V2MoS6 (C2/m), sheet, 2 layers
functional: rVV10
remark: doubtful
electronic density of states near the Fermi level (within about 0.2 eV): 0.418 states/eV per atom

PdCuGaO4 (Imma), neutral Cu-on-Pd antisite, 28-atom cell, from the pure elements
functional: SevenNet-0+D3(BJ) (machine-learned potential)
formation energy: -0.40 eV

HfTiCrSi$_{2}$ (Cmmm)
functional: SevenNet-0 (machine-learned potential)
remark: doubtful: it relaxed to a cell whose proportions differ from the given one's by over 8%
transverse wave speed c$_{T}$ in a polycrystalline solid: 2.878 km/s
Debye temperature from elastic wave velocities: 388.3 K

NbRu3Co2Al4 (P4mm)
functional: DFT-r2SCAN
remark: without LO-TO splitting
ω$_{max}$(Γ): 400 cm⁻¹

Fe$_{3}$PdNi$_{6}$ (010) (P2$_{1}$/m), 8.1 Å film
functional: DFT-HSE06
remark: doubtful: it includes the strain energy of another functional's geometry
specific surface energy: 1.65 J/m^2

SnTeO$_{5}$ (C2/c)
functional: DFT-HSE06
remark: doubtful: two programs disagree under PBEsol
mean bond length at the Te site for 4-fold coordination: 1.808 angstrom

YCuIn$_{5}$ (P4/mmm), neutral copper-on-indium antisite defect (12-fold site), 28-atom cell, from the pure elements
functional: PET-OMat-S (machine-learned potential)
formation energy: 0.47 eV

Pb6S4SeTe (Cm), neutral Pb vacancy (next to 3 S and 2 Te), 36-atom cell
functional: DFT-HSE06
calculated widest DOS gap near the Fermi level E$_{F}$: 1.321 eV
calculated energy of the lowest unoccupied state relative to the highest occupied state: 1.321 eV